Computed values

When a pair made of a Zn atom occupying a Ga lattice site and a Ge atom occupying a Ga lattice site in monoclinic Ga₂O₃ (charge +1, spin 1/2, on the Ga site with 4 O at a mean 1.84 Å and the Ga site with 4 O at a mean 1.84 Å, about C1 symmetry, nucleus: Ga with 4 O at 1.82 to 1.87 Å, 3.23 Å from the atom with the most spin) is calculated with DD-PBE0 on HSE06 geometries, the net spin within the atom's Voronoi cell is -0.003 electrons.
When an O vacancy capturing one H in amorphous In-Ta-O (In:Ta = 5:1) (mean over sites, Fermi level at the conduction band minimum, against ½O₂ and ½H₂) is calculated with HSE06 hybrid DFT (remark: a learned potential made the glass; not checked against measurements; single trapped electrons weren't searched, and may be lower in hybrids; at some sites another trap is over 1 eV lower), the energy required to form the defect in charge state -1 is 4.59 eV.
We ran r2SCAN meta-GGA on an O atom (bonded to 1 Ga and 3 Zn; 2.82 Å from the defect) at an O vacancy holding two H (charge +2; as one H on metal and a hydroxyl; the missing O was bonded to 2 Ga and 1 Zn; nearest metals Ga at 1.7 Å, Zn at 2.0 Å, Ga at 2.9 Å, Zn at 3.0 Å and Ga at 3.3 Å) in amorphous GaZnO_x (Ga/Zn = 1/5) (remark: such values missed their lab check; a learned potential made the glass) and found that its ¹⁷O quadrupole coupling constant (C_Q) is -3.15 MHz and its η_Q is 0.26.
When an In atom (bonded to 6 O at 2.08 to 2.27 Å) in amorphous In-Ga-Zn oxide (In:Ga:Zn = 2:1:3) (defect-free, quenched sample 5) is calculated with r²SCAN with semicore states (remark: such values missed their lab check, which had only other elements; a learned potential made the glass), the ¹¹⁵In NMR quadrupolar coupling parameter C_Q is 232 MHz.
We ran HISS on an O vacancy near the interface of amorphous HfO₂ on single-layer WSe₂ (within a-HfO₂, 2.0 Å beyond interface 1, first shell of 3 Hf) (remark: one site in one model; shallow levels aren't counted; the defect moves or rebonds away from this site; includes a wider rearrangement of the stack; a lower structure may be missing) and found that its charge state of lowest formation energy for E_F from E_v to E_c of monolayer WSe₂ is 2 e.
We ran r²SCAN+rVV10 on the removal of one surface atom as Ru(g) on bare Ru(101̄0) following hydrogen adsorption, 4.4 × 10¹⁴ cm⁻² H added (cell area 0.92 nm²) (remark: not checked against measurements; an upper bound; its electronic state is in doubt; r2SCAN+rVV10's magnetism here may be an artefact) and found that its removal energy of the most easily removed site found, with surface species providing any ligands is 7.90 eV.
When Al on Y's site next to a vacancy of O in cubic Y2O3 (Ia-3) (charge -1, spin 1/2, on the Y site with 6 O at a mean 2.28 Å, about C1 symmetry, nucleus: Al with 2 O at 1.80 to 1.81 Å, part of the defect, 3.31 Å from the atom with the most spin) is calculated with HSE06 hybrid DFT, the ²⁷Al nuclear quadrupole coupling constant (NQCC) is 20.7 MHz, the quadrupolar asymmetry parameter η_Q is 0.43, the net spin within the atom's Voronoi cell is 0.108 electrons, the l = 0 projected spin population in the atom's PAW sphere is -0.012 electrons, the site-projected net spin of p character (PAW sphere) is 0.015 electrons and the d-projected spin magnetization within the atom's PAW sphere is 0.007 electrons.
When Mo3Si (Pm-3n) (Cr3Si-type structure, in tension along [111], other stresses relaxed) is calculated with RPBE (remark: the same calculation in r2SCAN missed its lab check), the ideal tensile strength σ_ideal at the first Cauchy stress maximum is 28.5 GPa.
We ran r²SCAN molecular dynamics on the recoil ejection of HfF from the surface of originally bare monoclinic HfO₂(1̄11) on which O has been replaced by 2 F at 5.3 per nm² (outward-normal kick to HfF (3× Hf-O, 4× Hf-F surface bonds, Hf at −1.86 Å relative to the highest atom), 1.31 nm² cell area, 0 K, one trajectory, 20.54 eV recoil, fragment comprising the kicked atoms and ligands that remained bound to them, less any that dissociated) (remark: may be off, as the trajectory didn't conserve energy well) and found that its departing fragment's kinetic energy normal to the surface at 13.13 fs is 19.39 eV, its departing fragment's kinetic energy normal to the surface at 23.66 fs is 17.32 eV, its departing fragment's kinetic energy normal to the surface at 37.04 fs is 13.94 eV, its departing fragment's kinetic energy normal to the surface at 51.36 fs is 10.20 eV, its departing fragment's kinetic energy normal to the surface at 68.49 fs is 7.00 eV and its departing fragment's kinetic energy normal to the surface at 88.5 fs is 5.06 eV.
When a Sc atom occupying an Al lattice site in corundum (Al₂O₃) (charge +1, spin 1/2, about C1 symmetry, nucleus: Al with 6 O at 1.84 to 1.97 Å, 1.92 Å from the atom with the most spin) is calculated with HSE06 hybrid DFT (remark: the isotropic part lacks core polarization), the aluminum-27 A-tensor principal value closest to zero is -12.2 MHz, the aluminum-27 A-tensor principal value ranked second by magnitude is -14.9 MHz and the largest-magnitude principal component of A(²⁷Al) is -15.0 MHz.
We ran r2SCAN meta-GGA on V migration by the interstitial mechanism in ZrSi2 (Cmcm) (axes c < a < b) and found that its Bader charge of V in the lowest-energy configuration is 0.42 e, its magnetic moment of the vanadium atom in the minimum-energy configuration is 0 Bohr magnetons, its defect-induced volume change upon relaxation, lowest-energy state is 18.3 Å^3, its closest V-Si contact in the lowest-energy structure is 2.28 Å and its closest V-Zr contact in the lowest-energy structure is 2.84 Å.
We ran harmonic transition-state theory on rev-vdW-DF2 on the reaction H2* → 2 H* on Ru/Si-terminated CsCl-type RuSi(110) precovered with 14.4 H per nm² (A = 0.97 nm²) (remark: this method missed its lab check on clean surfaces' barriers; getting through the layer probably has a higher barrier) and found that its decadic logarithm of the forward rate coefficient in s⁻¹ at 200 °C is 9.8, its decadic logarithm of the forward rate coefficient in s⁻¹ at 300 °C is 9.8, its decadic logarithm of the forward rate coefficient in s⁻¹ at 400 °C is 9.8, its base-10 logarithm of the per-site reverse rate constant in s⁻¹ at 300 °C and unit coverages is 12.5 and its log10(reaction probability per collision from the gas) at 300 °C, site blocking by the layer ignored is -1.8.
When the reaction Al(MeCp)Cl* → AlCl* + (MeCp)* on Al-terminated D023-ZrAl3(110) is calculated with harmonic transition-state theory on RPBE//rev-vdW-DF2, the decadic logarithm of the forward rate coefficient in s⁻¹ at 200 °C is 8.0, the decadic logarithm of the forward rate coefficient in s⁻¹ at 300 °C is 8.8, the decadic logarithm of the forward rate coefficient in s⁻¹ at 400 °C is 9.4 and the base-10 logarithm of the per-site reverse rate constant in s⁻¹ at 300 °C and unit coverages is 8.4.
We ran r²SCAN+rVV10 on one CO2 molecule in amorphous hydrogenated silicon carbonitride (a-SiCN:H) containing 39 at.% hydrogen (Si₃₆N₂₂C₂₈H₅₄ model) (at one cell's bottleneck, in a ring of 14 Si, 8 C and 6 N atoms, centred 1.98 Å from the nearest atom of the undisturbed glass, closest contact O to H 2.27 Å) (remark: not checked against measurements; the glass is a bond-switching model; for the intact gas, which may also react with the glass) and found that its bottleneck energy of the easiest permeation path through the glass, relative to the permeant in vacuum is 0.18 eV, its activation energy for diffusion, from the most stable site to the top of the easiest path through the glass is 0.66 eV and its ZPE correction to the permeation barrier is 0.03 eV.
When the transition state of the gas-phase oxidative addition Ir(acac)(cod) + CH3OH → IrH(CH3O)(acac)(cod) (singlet path; acac: acetylacetonate, cod: 1,5-cyclooctadiene) is calculated with ωB97X-D3(BJ), the O-H distance (breaking bond) is 1.41 Å, the Mayer bond order of the scissile oxygen–hydrogen bond is 0.33, the length of the forming Ir–O bond is 2.15 Å, the MBO(Ir···O) for the bond being formed is 0.47, the length of the forming Ir–H bond is 1.62 Å and the MBO(Ir···H) for the bond being formed is 0.59.
We ran HSE06 on r²SCAN+rVV10 geometries on the parallel AbC AbbA stacking of a GaSe-prototype AlSe layer on a PtSe₂ layer (stacking written from the bottom layer up, anion sites capitalized, lattice mismatch fully accommodated by strain) (remark: not checked against measurements) and found that its calculated bandgap is 1.84 eV.
We ran binary-encounter-Bethe (BEB) theory on G0W0 levels//ωB97X-D3(BJ) on gaseous Mo(allyl)(CO)2 (name: (allyl)dicarbonylmolybdenum) (remark: not checked against measurements; a ground state's spin is unsure) and found that its Maxwellian-averaged ionization rate coefficient at an electron temperature of 2 eV is 1.5e-15 m³/s, its Maxwellian-averaged ionization rate coefficient at an electron temperature of 3 eV is 8.1e-15 m³/s, its Maxwellian-averaged ionization rate coefficient at an electron temperature of 5 eV is 3.9e-14 m³/s and its Maxwellian-averaged ionization rate coefficient at an electron temperature of 10 eV is 1.7e-13 m³/s.
We ran ωB97M-V//r²SCAN+rVV10 on HNMe2 adsorbed on β-Si3N4(10-10) with 4.5 NH2 and 4.5 NH per nm² (undissociated, 0.76 molecules/nm²) (remark: not checked against measurements) and found that its adsorption energy (negative if bound) is -0.60 eV.
When an O vacancy holding one H (charge 0; as H on metal; the missing O was bonded to 1 In and 2 Ga; nearest metals Ga at 1.7 Å, In at 2.1 Å, Ga at 2.4 Å, In at 3.0 Å and Ga at 3.6 Å) in amorphous InGaO_x (In/Ga = 1/2) is calculated with r2SCAN meta-GGA (remark: not checked against measurements; a learned potential made the glass; it may ionize in a larger cell; this form is never the stable one in HSE06), the square root of the second central moment of the full EPR spectrum due to In, Ga and H hyperfine interactions is 605.9 mT, the root-mean-square width of the entire electron spin resonance spectrum arising from indium, gallium and hydrogen hyperfine interactions (neglecting the nucleus that broadens it most) is 75.1 mT and the spin PR (fraction of the ~180-atom supercell) is 0.033.
When a single H atom bound to the Al/Ni-terminated NiAl(110) slab already bearing 6.4 O adatoms per nm² (A = 0.94 nm²) is calculated with rev-vdW-DF2 (remark: the search may have missed a lower arrangement of the layer), the total net Bader charge summed over the adsorbate atoms is -0.44 e, the work-function difference between the surface with and without the adsorbate is 0.00 eV and the ω_max of the adsorbate (harmonic) is 1110 1/cm.
When the band of the symmetric C-H stretch of CH3 bonded to Mg and Si (one mode per cell) at the reacting site after the step SiMe3(NMe2) → SiMe3* + NMe2* on bare MgO(100) (1.4 nm² cell) is calculated with r²SCAN+rVV10 (remark: such values missed their lab check in r2SCAN+rVV10; the product may have lower forms), the harmonic frequency is 2995 1/cm, the anharmonic wavenumber estimated from a Morse potential is 2867 1/cm and the harmonic frequency with H replaced by D is 2153 1/cm.
We ran r²SCAN on r²SCAN+rVV10 geometries on a Zr atom (bonded to 4 Cl, and to 2 As and Ga of the surface) of intact adsorbed ZrCl4 on clean GaAs(110) (θ = 0.74 nm⁻²) and found that its Bader charge on Zr in the ground state is 2.29 e.
We ran PBEsol ΔSCF on r²SCAN+rVV10 geometries on a surface Co atom (bonded to 9 Co, and to I of the adsorbate; level with the adsorbate-free surface's top heavy atom; one of 3 alike) beside reacted HI (split into I (on Co) and H (on Co)) on pristine cobalt (0001) substrate (θ = 1.19 nm⁻²) (remark: its lab check passed, but had no case like this; its calibration, in a metal, may not carry over; other products may be lower; about the mean of a spin-split line) and found that its Co 2p3/2 BE (vs. E_F, one-point calibration to experiment) is 778.15 eV.
When Fe substituting for Si at the 30° Si-core basal Shockley partial in SiC (P6₃mc) (4H polytype, Burgers vector 1/3⟨1-100⟩, line along ⟨11-20⟩, glide plane (0001), core structure: glide set, with its core atoms paired along the line, one defect per 12.3 Å of line) is calculated with r2SCAN meta-GGA, the nearest-neighbour distance of Fe in the bulk, charge state -1 is 2.00 Å, the Löwdin charge of Fe in the bulk, charge state -1 is 1.37 e and the Hirshfeld-projected atomic moment of iron in the bulk for defect charge -1 is 3.66 Bohr magnetons.
We ran r²SCAN+rVV10 on a free-standing (100) film of 6 cation layers cut from antipolar orthorhombic (Pbca) ZrO2 (indexed on a 10.1 × 5.3 × 5.1 Å cell, with 2 HCl taken up on each face per 27 Å² cell) (remark: not checked against measurements; the bare film is only metastable) and found that its E_ads per HCl on the clean slab (negative if exothermic) is -2.007 eV.
When the reactant complex of the gas-phase protolysis MoF5 + HN(CH3)2 → Mo(N(CH3)2)F4 + HF (doublet) is calculated with ωB97M-V//ωB97X-D3(BJ) (remark: not checked against measurements), the enthalpy minus the summed enthalpies of the isolated reactants, all at 298 K is -155.3 kJ/mol.
When Si–F bond cleavage in Si(OH)₃-F by H2O in aqueous solution (no additional explicit waters, 1 M etchant, associative pathway) is calculated with r²SCAN-D4/SMD//B3LYP-D4 (remark: this method missed its lab check), the ΔG_RC relative to isolated reactants (T = 25 °C) is 2.0 kJ/mol, the ΔG of the adduct intermediate with respect to the separate reactants at 25 °C is 36.8 kJ/mol, the Gibbs energy of the Si–F cleavage/H-transfer transition state TS2 at 25 °C relative to the reactants at infinite separation is 126.0 kJ/mol and the G_rel of the product complex (25 °C, reference: infinitely separated reactants) is 38.4 kJ/mol.
We ran optB88-vdW//rev-vdW-DF2 on the reaction MoH(Cp)* → Mo(Cp)* + H* on Mo/Si-terminated tetragonal MoSi2(110) (remark: the same calculation in rev-vdW-DF2 missed its lab check; the top lies below the separated reactants or products) and found that its reaction barrier measured from the adsorbed reactant is 0.71 eV.
When a Pd atom occupying an Al lattice site in In₃AlAs₄ (P4̄3m) (alloy with ordered site occupancies) is calculated with r²SCAN+rVV10 (remark: this charge state isn't settled), the net atomic charge of Pd from Bader analysis, defect charge state +1 is -0.06 e, the net atomic charge of Pd from Bader analysis, defect charge state 0 is -0.06 e and the net atomic charge of Pd from Bader analysis, defect charge state -1 is -0.07 e.
We ran ωB97M-V//ωB97X-D3(BJ) on gaseous LaCl2(thf) (name: dichloro(tetrahydrofuran)lanthanum) (remark: not checked against measurements) and found that its first adiabatic ionization energy is 4.81 eV.
We ran rev-vdW-DF2 on the reaction Al(iPr-amd)(CH3)2* → Al(CH3)2* + iPr-amd* on Al/Cu-terminated η2-CuAl(001) (axes b < c < a) (iPr-amd: N,N'-diisopropylacetamidinate) (remark: this method missed its lab check) and found that its reaction barrier measured from the adsorbed reactant is 0.10 eV and its E_TS − E(gas-phase reactant) is -1.15 eV.
We ran harmonic transition-state theory on rev-vdW-DF2 on the reaction HCHO* → CH2* + O* on Rh(111) precovered with 1.9 (Cp) per nm² (1.57 nm² cell) (remark: this method missed its lab check on clean surfaces' barriers; any barrier to entering the layer is left out) and found that its log10(reaction probability per collision from the gas) at 300 °C, site blocking by the layer ignored is -3.8.